Crystal & Symmetry & Method & Result & observed \\
\hline
Hg₂WO₄ & No. 15 & r²SCAN+D4, averaged at 300 K & average hole effective mass 0.71 m_0 & - \\
BiCl₃ & No. 63 & r²SCAN+D4, averaged at 300 K & average hole effective mass 1.98 m_0 & - \\
PtGeS & No. 29 & r²SCAN+rVV10, averaged at 300 K & average hole effective mass 0.42 m_0 & - \\
RbAgHfTe3 & P21/m & r²SCAN+rVV10, averaged at 300 K & average hole effective mass 0.43 m_0 & - \\
ordered ReSe₀.₇₅S₁.₂₅ & No. 1 & r²SCAN+rVV10, averaged at 300 K & average hole effective mass 1.26 m_0 & - \\
KSnSb & P63mc & r²SCAN+rVV10, averaged at 300 K & average hole effective mass 0.34 m_0 & - \\
CdNiO₂ & No. 227 & r²SCAN+U, averaged at 300 K & average hole effective mass 0.97 m_0 & - \\
tetragonal CsAuI₃ perovskite & No. 139 & r²SCAN+rVV10, averaged at 300 K & average hole effective mass 0.20 m_0 & - \\
MgMn₂As₂ & No. 164 & r²SCAN+rVV10, averaged at 300 K & average hole effective mass 0.67 m_0 & - \\
PbS & Cmcm & r²SCAN+rVV10, averaged at 300 K & average hole effective mass 0.26 m_0 & PbS (Fm-3m): hole mass = 0.1 m_e \\
ordered Ta₀.₅Nb₀.₅S₄ & No. 9 & r²SCAN, averaged at 300 K & average hole effective mass 0.90 m_0 & - \\
Hg2P3Cl & C2/c & a calculation of effective masses (r²SCAN on HSE06's structure, without spin-orbit coupling) & average hole effective mass 0.60 m_0; DOS effective mass of electrons m_de 0.56 m_0; smallest principal value of the conduction-band effective mass tensor 0.29 m_0; electron effective mass in the heaviest direction 0.44 m_0; vertical energy gap from the conduction band edge to the next band up 1.01 eV; m*_DOS,h 0.91 m_0 & - \\
Ba₇TiSn₆O₂₁ & No. 148 & a calculation of effective masses (r²SCAN on HSE06's structure, without spin-orbit coupling) & average hole effective mass 2.09 m_0; DOS effective mass of electrons m_de 0.28 m_0; smallest principal value of the conduction-band effective mass tensor 0.28 m_0; electron effective mass in the heaviest direction 0.29 m_0; vertical energy gap from the conduction band edge to the next band up 1.27 eV; m*_DOS,h 6.42 m_0 & - \\
KPbLaSe₃ & No. 63 & r²SCAN, averaged at 300 K & average hole effective mass 0.30 m_0 & - \\
Sr3PbSe3S & Pm-3m & a calculation of effective masses (r²SCAN on HSE06's structure, without spin-orbit coupling) & average hole effective mass 0.19 m_0; DOS effective mass of electrons m_de 0.72 m_0; smallest principal value of the conduction-band effective mass tensor 0.20 m_0; electron effective mass in the heaviest direction 0.20 m_0; vertical energy gap from the conduction band edge to the next band up 0.00 eV; m*_DOS,h 0.18 m_0 & - \\
KFeSe₂ & No. 12 & r²SCAN, averaged at 300 K & average hole effective mass 1.47 m_0 & - \\
HgSi2O4 & R-3m & r²SCAN, averaged at 300 K & average hole effective mass 0.97 m_0 & - \\
RhSbTe & No. 198 & r²SCAN, averaged at 300 K & average hole effective mass 0.30 m_0 & - \\
ThNCl & No. 129 & r²SCAN+rVV10, averaged at 300 K & average hole effective mass 1.19 m_0 & - \\
LiBa2CuAs2 & P-6m2 & r²SCAN, averaged at 300 K & average hole effective mass 0.37 m_0 & - \\
WMoSe4 & P-6m2 & r²SCAN, averaged at 300 K & average hole effective mass 1.04 m_0 & - \\
anti-Ruddlesden-Popper Ba₄Sb₂O & - & r²SCAN, averaged at 300 K & average hole effective mass 0.40 m_0 & - \\
Ba₂SrTeO₆ & No. 148 & a calculation of effective masses (r²SCAN on HSE06's structure, without spin-orbit coupling) & average hole effective mass 4.27 m_0; DOS effective mass of electrons m_de 0.48 m_0; smallest principal value of the conduction-band effective mass tensor 0.48 m_0; electron effective mass in the heaviest direction 0.50 m_0; vertical energy gap from the conduction band edge to the next band up 1.31 eV; m*_DOS,h 10.54 m_0 & - \\
trigonal FeGa₂S₄ & - & r²SCAN, averaged at 300 K & average hole effective mass 7.15 m_0 & - \\
Sr₂PdO₃ & No. 71 & a calculation of effective masses (r²SCAN on HSE06's structure, without spin-orbit coupling) & average hole effective mass 1.72 m_0; DOS effective mass of electrons m_de 2.13 m_0; smallest principal value of the conduction-band effective mass tensor 0.18 m_0; electron effective mass in the heaviest direction 14.94 m_0; vertical energy gap from the conduction band edge to the next band up 2.89 eV; m*_DOS,h 6.36 m_0 & - \\
Li₂ZnGeO₄ & No. 31 & r²SCAN, averaged at 300 K & average hole effective mass 4.58 m_0 & - \\
USb2O6 & C2/m & r²SCAN+rVV10, averaged at 300 K & average hole effective mass 1.01 m_0 & - \\
Na₂TeO₃ & No. 14 & r²SCAN+rVV10, averaged at 300 K & average hole effective mass 1.59 m_0 & - \\
AgP₈I & No. 11 & r²SCAN, averaged at 300 K & average hole effective mass 0.34 m_0 & - \\
NaZnP & No. 194 & r²SCAN, averaged at 300 K & average hole effective mass 0.44 m_0 & - \\
Ag2ScInS4 & R-3m & r²SCAN+rVV10, averaged at 300 K & average hole effective mass 0.71 m_0 & - \\
kyawthuite (BiSbO₄) & - & a calculation of effective masses (r²SCAN on HSE06's structure, without spin-orbit coupling) & average hole effective mass 2.17 m_0; DOS effective mass of electrons m_de 1.46 m_0; smallest principal value of the conduction-band effective mass tensor 0.45 m_0; electron effective mass in the heaviest direction 3.40 m_0; vertical energy gap from the conduction band edge to the next band up 0.74 eV; m*_DOS,h 3.87 m_0 & - \\